DFT results

According to MACE-MPA-0 (machine-learned potential), a neutral Ni vacancy defect (Vac_Ni) in C14 W2Ni3Si (36 atoms per supercell, pure elements as reference) has an E_form of 1.41 eV.
At the PET-OMat-S (machine-learned potential) level, a neutral C vacancy defect (Vac_C) in Ti4InAlC2 in P-6m2 (32 atoms per supercell, pure elements as reference) shows an E_form of 3.09 eV.
At the PET-OMat-S (machine-learned potential) level, a neutral Re vacancy defect (Vac_Re) in cesium hexachlororhenate in Fm-3m (36 atoms per supercell, pure elements as reference) shows an E_form of 6.22 eV.
At the PET-MAD-S 1.6 (machine-learned potential) level, a neutral P interstitial (P_i) in NbPS in Immm (30 atoms per supercell, pure elements as reference) shows an E_form of 4.28 eV.